Computed values

ZnSiN2 [I-42d]; SevenNet-0 (machine-learned potential); isotropic shear modulus μ (Hill approximation): 101.8 GPa; polycrystalline Young's modulus (Hill): 260.2 GPa; C11: 290.1 GPa; C12: 146.2 GPa; C13: 159.3 GPa; C33: 254.8 GPa